First-principles data

When one impact of a neutral 25 eV Ar atom on reconstructed a-SiO2 surface with F (incident along the normal, aimed at a point 0.1 Å from the highest atom, which is F, on a line that passes 0.10 Å from F 0.8 Å above the top and 1.02 Å from Si 0.4 Å below the top, slab at 0 K) is calculated with r2SCAN molecular dynamics (remark: not checked against measurements; the slab is thin for this impact; one trajectory, not a mean; a learned potential made the glass), the exit angle of the reflected Ar (from the normal) is 45 degrees and the scattering angle of the reflected Ar (from its incident direction) is 135 degrees.
When the dissociation of adsorbed N2H4 into adsorbed NH2NH and H on CH2CHCHCH2-precovered Mo(110) (1.8 CH2CHCHCH2 per nm²) (1.12 nm² surface supercell) is calculated with harmonic transition-state theory on r2SCAN+rVV10//rev-vdW-DF2 (remark: the same calculation in rev-vdW-DF2 missed its lab check on clean surfaces' barriers; the layer has a lower arrangement that the search missed), the log10 of the forward rate constant in s⁻¹ (200 °C) is 9.8, the log10 of the forward rate constant in s⁻¹ (300 °C) is 10.4, the log10 of the forward rate constant in s⁻¹ (400 °C) is 10.8 and the log10 of the backward rate constant in s⁻¹ (300 °C, per site at unit coverages) is -3.9.
We ran rev-vdW-DF2//r2SCAN+rVV10 on the reaction GaBr* + F* + SiBr4(g) → GaBr2* + SiFBr3(g) at a top Ga atom (originally bonded to 3 N and 3 F) on GaN(0001), with three F for every four top Ga atoms (1.40 nm² cell) (remark: not checked against measurements; a state may be metastable; the polar slab has an unscreened field) and found that its reaction energy of the ligand's uptake is -1.05 eV.
We ran r2SCAN on HSE06 geometries on a complex of Sc on the Al site and Zr on the Al site (Sc(Al)–Zr(Al)) in wurtzite AlN (charge 0, spin 1/2, about C1 symmetry, nucleus: Sc with 4 N at 2.05 to 2.10 Å, part of the defect, 3.02 Å from the atom with the most spin) (remark: transition-metal guests' couplings missed their lab check; the orbital term is left out, and may be large) and found that its isotropic ⁴⁵Sc hyperfine coupling a is 37.7 MHz and its axial ⁴⁵Sc hyperfine coupling b (A∥ = a + 2b) is 29.5 MHz.
We ran r2SCAN meta-GGA on N on As's site next to interstitial H in zinc-blende GaAs in F-43m (charge 0, C3v symmetry, local vibrational mode: the 4th highest of 4) and found that its isotope shift of the harmonic wavenumber (D in place of the defect's H) is -11.6 cm-1, its harmonic H/D wavenumber ratio (D in place of the defect's H) is 1.030 and its isotope shift of the harmonic wavenumber (¹⁵N in place of ¹⁴N at the defect's N) is -11.4 cm-1.
When the gas-phase protolysis AlH(CH3)2 + H2 → AlH2(CH3) + CH4 is calculated with ωB97X-D3(BJ), the Al-H distance (new bond in the first product) is 1.59 Å, the Al-H Mayer bond order (new bond in the first product) is 0.95, the Hirshfeld charge on the Al in the first product is 0.52 e, the H-C distance (new bond in the second product) is 1.10 Å and the H-C Mayer bond order (new bond in the second product) is 1.00.
When Si on Ga's site next to a vacancy of In in InGaZnO4 in P2/m (with its cations ordered, on the In site with 6 O neighbours at a mean 2.19 Å, net spin 1 μB at charge -1 and 0 μB at charge -2) is calculated with HSE06 hybrid DFT, the transition level above valence band (-1/-2) is 1.24 eV and the transition level below conduction band (-1/-2) is 1.78 eV.
We ran r2SCAN+rVV10 on rescaled rev-vdW-DF2 geometries on a substitutional Ni impurity at a lattice site 2.2 Å beneath the (0001) surface of Ti (remark: the same calculation in rev-vdW-DF2 missed its lab check on pure metals; magnetic, but relaxed without spin) and found that its substitution energy (Ni taken from ferromagnetic solid Ni, Ti returned to solid Ti) is -0.15 eV and its segregation energy (from the like site 4.5 Å deep, negative if this site is favored) is -0.10 eV.
When an O atom (bonded to 1 Ga and 3 Zn; 3.41 Å from the defect) at an O vacancy (charge +2; the missing O was bonded to 1 Ga and 2 Zn; nearest metals Zn at 1.8 Å, Ga at 1.9 Å, Zn at 2.2 Å, Ga at 3.1 Å and Zn at 3.4 Å) in amorphous Ga-Zn oxide (Ga:Zn = 1:2) is calculated with r2SCAN meta-GGA (remark: such values missed their lab check; a learned potential made the glass; includes a lasting rearrangement of the glass), the quadrupole coupling C_Q of ¹⁷O is 3.19 MHz and the field-gradient asymmetry η is 0.61.
When MgZnO2 (Pmc21) with Cl on 3.12% of the O sites (1.3×10²¹ cm⁻³) (ordered alloy, periodic array of neutral dopants, site beside 2 Mg and 2 Zn, at the undoped r2SCAN lattice, site symmetry m, no spin-orbit coupling) is calculated with HSE06 on r2SCAN geometries (remark: this method missed its lab check; another form is close in energy, and other methods may prefer it), the Fermi level above the valence band edge is 4.887 eV, the rise of the absorption edge is 1.058 eV, the optical effective mass of the electrons is 0.480 m_e and the unscreened plasma energy is 1.95 eV.
When a shorted capacitor of polar (Pca21) Hf0.5Zr0.5O2 (001) between W(110) electrodes (8 cation planes thick, ordered alloy, bcc W strained to fit the film, single domain, polarization counted from cubic fluorite, with Ga in place of all the outermost cations and 1/2 O removed for each outermost cation at its top interface, polarized toward the top interface) is calculated with LDA on r2SCAN+rVV10 geometries (remark: the same calculation in HSE06 missed its lab check; an interface reacted), the electron barrier (interface that the polarization points away from) is 1.26 eV, the electron barrier (interface that the polarization points toward) is 1.58 eV, the hole barrier (interface that the polarization points away from) is 2.72 eV and the hole barrier (interface that the polarization points toward) is 2.40 eV.
We ran PBEsol ΔSCF on r2SCAN+rVV10 geometries on a C atom (in C12H10Co2O6; bonded to O, C and 2 Co) of reacted dicobalt hexacarbonyl tert-butylacetylene (rearranged) on hydroxylated monoclinic ZrO2(-111), with 4.5 bridging OH per nm² (coverage 0.75 per nm²) (remark: its lab check passed, but had no case like this; other products may be lower) and found that its core-level C 1s binding energy (from the vacuum level of the adsorbate-free surface, calibrated to one measured line) is 291.27 eV.
When F on O's site in amorphous In-Ga-Zn oxide (In:Ga:Zn = 3:2:1) (mean over sites) is calculated with r2SCAN meta-GGA (remark: a learned potential made the glass; not checked against measurements; some of its traps are shallow in r2SCAN, and may ionise in a larger cell), the transition level below conduction band (+1/-1) is -1.03 eV.
When an Al atom (bonded to 3 Cl, and to F of the surface) of intact adsorbed AlCl3 on β-Si3N4(0001) with 6.0 F and 6.0 NH per nm² (coverage 0.67 per nm²) is calculated with r2SCAN on r2SCAN+rVV10 geometries, the Bader charge of Al (ground state) is 2.41 e, the Bader charge of Al (with the core hole, counting its charge) is 2.64 e and the adsorbate's gain of Bader electrons with the core hole (which overstates the charge transfer) is 0.10.
We ran LAK with a full core hole on r2SCAN geometries on an O atom (neighbours Ga at 1.84 Å (which has 4 O), Ga at 1.87 Å (4 O), Ga at 1.88 Å (4 O)) in amorphous gallium-zinc oxide (2:1 Ga:Zn) (melt-quench model no. 1, without defects, 1 eV smearing, energy calibration from the experimental ZnO peak position) (remark: such values missed their lab check; a learned potential made the glass) and found that its onset of the O K-edge absorption (where the cross-section reaches 0.25 Mb) is 533.35 eV, its centroid of the O K-edge absorption (over 528 to 548 eV) is 538.92 eV, its peak energy of the O K-edge absorption (1st of 3 peaks) is 535.2 eV, its peak energy of the O K-edge absorption (2nd of 3 peaks) is 538.4 eV and its peak energy of the O K-edge absorption (3rd of 3 peaks) is 547.0 eV.
When the reaction Ru(Me-amd)2(CO)2* → Ru(CH3NC(CH3)NCH2)(Me-amd)(CO)2* + H* on Ru(10-15) (Me-amd: N,N'-dimethylacetamidinate) is calculated with harmonic transition-state theory on RPBE//rev-vdW-DF2 (remark: DFT didn't follow the whole path), the log10 of the reaction probability per collision from the gas (300 °C) is -1.8.
We ran r2SCAN+rVV10 on polar orthorhombic (Pca21) Hf0.5Zr0.5O2 with Y on 6.25% of the cation sites and Ta on 6.25% of the cation sites (lattice-matched to the polar phase's (001) plane under +2% biaxial strain, own minimum-energy orientation, cation disorder from a single Hf14Zr14Y2Ta2O64 SQS) and found that its volume per cation site is 34.46 Å³ and its mean in-plane stress (positive if tensile) is 6.2 GPa.
We ran RPBE on r2SCAN geometries on Sc diffusing by the vacancy mechanism in hexagonal AlTi2N in No. 194 (Al-site substitutional–vacancy pair, vacancy also on the Al site) (remark: not checked against measurements; an upper bound; activation energies built on it missed their lab check) and found that its migration barrier (within the (001) plane) is 0.73 eV and its top of the highest hop in which the guest moves (above the lowest guest-vacancy pair) is 0.40 eV.
We ran ωB97M-V//r2SCAN+rVV10 on the reaction Zr(hfac)2* + F* + Hhfac(g) → Zr(hfac)3* + HF(g) at a top Zr atom (originally bonded to 6 F; already out on the surface, 6.4 Å from its lattice site) on fluorinated m-ZrO2(-111) with 18.0 F/nm² (reconstructed surface, 1.33 nm² cell) (remark: not checked against measurements; crowded by its periodic images; the surface has many rebuilt forms, and lower ones may exist; the surface is metastable, as it has a lower form) and found that its reaction energy of the ligand's uptake is 0.03 eV.
When a Ga atom (bonded to 5 O; 3.90 Å from the defect) at interstitial H (charge +1; as a hydroxyl; nearest metals Ga at 2.4 Å, Ga at 2.5 Å, Ga at 2.9 Å, Ga at 3.1 Å and Zn at 3.3 Å) in amorphous gallium-zinc oxide (5:1 Ga:Zn) is calculated with LAK on r2SCAN geometries (remark: such values missed their lab check; a learned potential made the glass; the sign means little, as η is near 1), the quadrupole coupling C_Q of ⁷¹Ga is 20.1 MHz.
We ran r2SCAN meta-GGA on a complex of Cl on the Se site and O on the Se site (Cl(Se)–O(Se)) in 2H-WSe2 (2H polytype, at the measured lattice, charge +1, C3v symmetry, atom: the defect's Cl, with 3 W and 1 O as neighbours) and found that its single-atom (Einstein) wavenumber (stiffest axis, with all other atoms held) is 299 cm-1, its single-atom (Einstein) wavenumber (middle axis, with all other atoms held) is 248 cm-1 and its single-atom (Einstein) wavenumber (softest axis, with all other atoms held) is 246 cm-1.
We ran transition-state theory on rev-vdW-DF2 with r2SCAN+rVV10's prefactor on a lone Ir adatom on biaxially stretched single-layer MoS2 (1.5% tensile strain) (remark: the same calculation in r2SCAN+rVV10 missed its lab check on barriers) and found that its rate per path of hopping in the easiest direction (25 °C) is 0.00022 s⁻¹, its rate per path of hopping in the easiest direction (100 °C) is 0.39 s⁻¹, its rate per path of hopping in the easiest direction (250 °C) is 2000 s⁻¹ and its rate per path of hopping in the easiest direction (400 °C) is 230000 s⁻¹.
When CH3CH2I* dissociation to C2H5* and I* on the Rh(111) surface at a Cp precoverage of 1.9 nm⁻² (1.57 nm² surface supercell) is calculated with optB88-vdW//rev-vdW-DF2 (remark: the same calculation in rev-vdW-DF2 missed its lab check on clean surfaces' barriers), the activation barrier from the adsorbed reactant is 0.37 eV and the reverse activation barrier from the separately adsorbed products is 1.72 eV.
When V_Ga near the interface of pseudomorphic Al0.5Ga0.5N on GaN(0001) (1.0 Å into the Al0.5Ga0.5N from interface 2, the N-face (000-1) of GaN against Al0.5Ga0.5N, site bonded to 4 N) is calculated with r2SCAN meta-GGA (remark: one site in one model; the same calculation in HSE06 missed its lab check), the transition level above valence band of GaN (0/-1) is 0.82 eV, the transition level above valence band of GaN (-1/-2) is 1.27 eV and the transition level above valence band of GaN (-2/-3) is 1.60 eV.